DFT results

Br-covered Si(111) with one adatom bound to each topmost Si, etch step (*Si)3SiBr + H2O(g) → (*Si)2SiBr(OH) + *SiH (H2O breaking the Si-Si back bond), in-plane cell area of 1.15 nm²
functional: RPBE//r2SCAN+rVV10
remark: r2SCAN+rVV10 missed its lab check on barriers; a higher saddle may lie on the way
barrier height ΔE‡ above the adsorbed pre-reaction complex: 3.22 eV
transition state energy ETS referenced to the free reactants: 3.26 eV
reverse barrier: 1.74 eV
largest energy rise from any state to a later one on the reaction profile (overall barrier): 3.26 eV

α-cristobalite SiO2(101) with 4.9 single silanols per nm², reaction O-AlMe2* + N2H4 → O-AlMe(NHNH2)* + CH4 (co-reactant's ligand exchange; following O-H* + AlMe3 → O-AlMe2* + CH4; the grafted Al is bonded to one O and one OH of the surface), 1.63 nm² cell
functional: ωB97M-V//r2SCAN+rVV10
remark: r2SCAN+rVV10 missed its lab check on barriers
ΔE‡ (from the adsorbed state): 1.06 eV
relative energy of the transition state (zero = separated reactants): -0.01 eV
barrier for the back reaction of the adsorbed products: 0.63 eV